rhombohedral InSe was studied in PBE+D3(BJ), where its mean atomic volume equals 29 Å³ per atom.
InGaPAs (space group Pmm2) was studied in r2SCAN, where its mean atomic volume equals 24 Å³ per atom.
Within PET-OMAD-S (machine-learned potential), monoclinic In2GaAlSb3As (space group Cm) is found to have a mean atomic volume of 30 Å³ per atom.
Within PBE, Rb2HfI5Cl (space group I4mm) is found to have a mean atomic volume of 44 Å³ per atom.